DFT results

Rb3SrHg2F9 (P-3m1) by DFT-r2SCAN => energy above hull 36 meV/atom, cohesive energy 3.51 eV/atom, density 5.18 g/cm³, formation energy with spin-orbit coupling -2.641 eV/atom